Computed values

At the PBEsol+D3 level, a two-dimensional structure of trigonal SiH [No. 164] (2L) shows an IP of 5.1 eV.
In the lab, SiO2 (amorphous) shows an ionisation energy of 9.4 eV. At the r2SCAN level, the (0001) alpha-quartz silica surface (16.3 Å thick film) shows an IP of 8.7 eV.
According to HSE06@PBE, the (110) surface plane of cubic SrCaOsH₆ (strontium calcium osmium hydride) [No. 216] (10.4 Å thick film) has an IP of 4.8 eV.
According to LDA, a two-dimensional structure of monoclinic HfSnSe₄ (hafnium tin selenide) [No. 12] (2L) has an IP of 5.9 eV.
At the PBE level, the (112̄0) trigonal In₂GaAs₂Sb surface [No. 156] (4.3 Å thick film) shows an IP of 5.1 eV.
At the revTPSS level, the (0001) phenacite-type germanium nitride surface (7.8 Å thick film) shows an IP of 6.0 eV.
At the PBEsol level, the (10-10) surface of InAlO3 [P63/mmc] (5.6 Å film) shows an IP of 6.1 eV.
At the HSE06 level, a two-dimensional structure of orthorhombic SnSSe [No. 31] (2L) shows an IP of 6.7 eV.